{"formula": "MoP", "sg": "P6̄m2, #187", "case": "free-standing [101̄0] nanowire (d = 0.81 nm), 20-atom Mo₁₀P₁₀ repeat unit, axial transport at 300 K", "xc": "PBEsol + non-self-consistent spin-orbit coupling on rescaled r2SCAN geometries", "remark": "not checked against measurements; partly reconstructed from the ideal cut", "ballistic-limit conductance (chemical potential shift Δμ = -0.2 eV) [G₀]": 1.80, "ballistic-limit conductance (chemical potential shift Δμ = -0.1 eV) [G₀]": 1.43, "ballistic-limit conductance (chemical potential shift Δμ = +0.1 eV) [G₀]": 0.962, "ballistic-limit conductance (chemical potential shift Δμ = +0.2 eV) [G₀]": 1.52}
{"formula": "TaP", "sg": "I4₁md, #109", "case": "free-standing [100] nanowire (d = 1.2 nm), 24-atom Ta₁₂P₁₂ repeat unit, axial transport at 300 K", "xc": "PBEsol on rescaled r2SCAN geometries", "remark": "not checked against measurements; functionals differ widely on its moments; another spin state competes; the k-mesh may miscount a channel", "ballistic Landauer conductance [G₀]": 6.07, "ballistic conductance per unit area [×10¹⁵ S/m²]": 0.419, "area-normalized ballistic conductance relative to bulk": 8.22, "conductivity relative to bulk at the same constant relaxation time": 3.36, "max(Gup, G_down)/G_total in the ballistic limit [%]": 52}
{"formula": "RhSi", "sg": "Pnma, #62", "case": "free-standing [010] nanowire (d = 0.75 nm), 10-atom Rh₅Si₅ repeat unit, axial transport at 300 K", "xc": "PBEsol + non-self-consistent spin-orbit coupling on rescaled r2SCAN geometries", "remark": "not checked against measurements; functionals differ widely on its moments; its moments gain little, and may vanish with more k-points", "ballistic Landauer conductance [G₀]": 3.71, "ballistic conductance per unit area [×10¹⁵ S/m²]": 0.655, "area-normalized ballistic conductance relative to bulk": 1.75, "conductivity relative to bulk at the same constant relaxation time": 1.39}
{"formula": "PtSi", "sg": "Pnma, #62", "case": "free-standing [100] nanowire (d = 0.74 nm), 16-atom Pt₈Si₈ repeat unit, axial transport at 300 K", "xc": "RPBE on rescaled r2SCAN geometries", "remark": "not checked against measurements; partly reconstructed from the ideal cut", "ballistic-limit conductance (chemical potential shift Δμ = -0.2 eV) [G₀]": 2.26, "ballistic-limit conductance (chemical potential shift Δμ = -0.1 eV) [G₀]": 1.90, "ballistic-limit conductance (chemical potential shift Δμ = +0.1 eV) [G₀]": 2.47, "ballistic-limit conductance (chemical potential shift Δμ = +0.2 eV) [G₀]": 2.17}
{"formula": "TiSi2", "sg": "Fddd", "case": "free-standing 0.57 nm diameter [010] nanowire, with a the shortest axis and c the longest, 15 atoms per repeat, as Ti5Si10, 300 K, current along the wire", "xc": "PBEsol on rescaled r2SCAN geometries", "remark": "not checked against measurements; partly reconstructed from the ideal cut; gapped, so only thermal carriers conduct and the value is very unsure", "ballistic Landauer conductance [G₀]": 0.0349, "ballistic conductance per unit area [×10¹⁵ S/m²]": 0.0107, "area-normalized ballistic conductance relative to bulk": 0.0179, "conductivity relative to bulk at the same constant relaxation time": 0.0045}
{"formula": "Pt", "sg": "Fm3̄m, #225", "case": "free-standing [110] nanowire (d = 0.64 nm), 6 atoms/cell, 300 K, I ∥ wire axis", "xc": "PBEsol", "remark": "not checked against measurements", "ballistic Landauer conductance [G₀]": 7.07, "ballistic conductance per unit area [×10¹⁵ S/m²]": 1.68, "area-normalized ballistic conductance relative to bulk": 0.788, "conductivity relative to bulk at the same constant relaxation time": 0.651, "percentage of ballistic conductance carried by majority-spin electrons [%]": 50}
{"formula": "PtAl", "sg": "P2₁3, #198", "case": "free-standing [110] nanowire (d = 0.95 nm), 34-atom Al₁₇Pt₁₇ repeat unit, axial transport at 300 K", "xc": "RPBE on rescaled r2SCAN geometries", "remark": "not checked against measurements; partly reconstructed from the ideal cut", "ballistic-limit conductance (chemical potential shift Δμ = -0.2 eV) [G₀]": 2.50, "ballistic-limit conductance (chemical potential shift Δμ = -0.1 eV) [G₀]": 2.22, "ballistic-limit conductance (chemical potential shift Δμ = +0.1 eV) [G₀]": 2.26, "ballistic-limit conductance (chemical potential shift Δμ = +0.2 eV) [G₀]": 2.03}
{"formula": "Co", "sg": "P63/mmc", "case": "free-standing 0.86 nm diameter [10-10] nanowire, 24 atoms per repeat, 300 K, current along the wire", "xc": "r2SCAN on rescaled PBEsol geometries", "remark": "not checked against measurements; a lower magnetic state may have been missed", "ballistic-limit conductance (chemical potential shift Δμ = -0.2 eV) [G₀]": 6.40, "ballistic-limit conductance (chemical potential shift Δμ = -0.1 eV) [G₀]": 6.01, "ballistic-limit conductance (chemical potential shift Δμ = +0.1 eV) [G₀]": 6.22, "ballistic-limit conductance (chemical potential shift Δμ = +0.2 eV) [G₀]": 5.21}